Computed values

1. hydroxylated wurtzite ZnO(0001), with 5.6 bridging OH per nm², surface Zn atom (bonded to 3 O, and to Br of the adsorbate; 1.4 Å below the adsorbate-free surface's top heavy atom; one of 2 alike) beside reacted HBr (split into Br (on Zn) and H (on O)), coverage 0.92 per nm²: r²SCAN ΔSCF on r²SCAN+rVV10 geometries (remark: its lab check passed, but had no case like this; the slab has an unscreened polarization field; the slab's own field lowers the top's lines by roughly 0.2 eV against the substrate's; its calibration, in a metal, may not carry over; other products may be lower) E_B(Zn 2p3/2) (adsorbate-free surface E_vac = 0, calibrated to one experimental line) 1024.57 eV
2. bare, unpassivated amorphous InGaZnO4, Zn atom (bonded to 2 C, and to O and Zn of the surface) of intact adsorbed ZnEt2, coverage 0.86 per nm²: r²SCAN ΔSCF on r²SCAN+rVV10 geometries (remark: its lab check passed, but had no case like this; one small patch, and a learned potential made the glass; its calibration, in a metal, may not carry over; at best metastable, as a reacted form is lower) E_B(Zn 2p3/2) (adsorbate-free surface E_vac = 0, calibrated to one experimental line) 1027.97 eV